compound  symmetry  case  method  result
Rb₂O₂  Immm  -  an optimally tuned hybrid (PBE-based)  tuned fraction of short-range exact exchange 35.9 %; mean-square spread of the Wannier orbital chosen for optimal tuning 1.87 Å²
MgMnB2O5  P-1  -  r2SCAN+U  V/N 10 Å^3/atom
Ca₅Au₂  C2/c  -  r2SCAN  lowest principal value of ρe-ph at 300 K from the r2SCAN functional 33.08 μΩ cm
SrSi₆N₈  Imm2  -  Boltzmann equation in the hybrid HSE06  relative coherence contribution to the lattice thermal conductivity at 300 K (BTE, HSE06) 2.83 %; mean relative phonon linewidth at 300 K (HSE06) 1.0 %
Mg₃SeS₂  Cc  -  DD-r2SCANH with spin-orbit coupling  theoretical band gap Eg 5.1 eV
Y₃Rh₄Hg  R3̄m  (0001) facet  r2SCAN  surface formation energy 1.4 J m-2
orthorhombic LaYO₃  Pnma  -  r2SCAN+rVV10  V/N 15 Å^3/atom
RaSi₂O₅  C2/c  -  r2SCAN  shear modulus 34 GPa; elastic modulus 84 GPa